DFT results

* F8Fe2Hf (110) surface (I-42m), 10.4 Å slab: HSE magnetization M 0.73 Bohr magnetons per atom
* CN2NbZr2 (001) surface (I4/mmm), 13.7 Å slab: GGA-PBEsol DOS within ~0.2 eV of EF 0.295 states/eV per atom
* TiWCu (P4/nmm): rMS-RPBEl (remark: doubtful: it includes the strain energy of another functional's geometry) formation energy from the elements -0.14 eV per atom
* Au2Pd5V (100) surface (I4/mmm), 7.9 Å slab: HSE magnetization M 0.24 Bohr magnetons per atom
* BaIr2Sn2 (Fddd), (010) surface, 11.5 Å film: r²SCAN work function 3.72 eV
* Al6Ge2Rh (10-10) surface (P-62m), 17.5 Å slab: MS-B86bl (remark: doubtful: it includes the strain energy of another functional's geometry) surface formation energy 0.81 J/m^2
* Fe2Ni7 (P-31m): HSE calculated Eg 0.00 eV
* Ba3LaTe4 (Cmmm), Ca(Ba) defect (site 1 of 2), sublattice concentration 1/12: HSE substitution energy E_sub 0.98 eV
* Fr2MnCl4 (I4/mmm), O substituting for Cl (next to 2 Mn), 1 in 16: r²SCAN (remark: doubtful: it includes the strain energy of another functional's geometry) substitution energy E_sub 0.93 eV
* MgGaAs (C2), (100) surface, 11.1 Å film: LDA DOS within ~0.2 eV of EF 0.086 states/eV per atom
* AlAsGa4P4 (I-4), neutral F(i) defect, periodic cell with 30 atoms: HSE calculated largest spacing between adjacent energy levels near the Fermi level 2.259 eV, calculated gap between the highest occupied and lowest unoccupied levels 0.000 eV
* L12 Rh3Ti: HSE DOS within ~0.4 eV of EF 0.590 states/eV per atom